r2SCANh predicts that As7BiCu24S32 (P-42m) has a theoretical band gap of 0.3 eV.